DFT (r2SCAN) predicts that niobium nitride (No. 225) (stretched along [211], otherwise unconstrained) (remark: in r2SCAN the structure is unstable, or nearly so, even before it's strained) has a bond distance r_Nb–N (bond with the largest elongation, ε_tensile = 12.5%) of 2.298 Å, a bond distance r_Nb–N (bond with the largest elongation, ε_tensile = 15%) of 2.329 Å, a bond distance r_Nb–N (bond with the largest elongation, ε_tensile = 17.5%) of 2.368 Å, a bond distance r_Nb–N (bond with the largest elongation, ε_tensile = 20%) of 2.413 Å, a bond distance r_Nb–N (bond with the largest elongation, ε_tensile = 22.5%) of 2.465 Å and a bond distance r_Nb–N (bond with the largest elongation, ε_tensile = 25%) of 2.524 Å.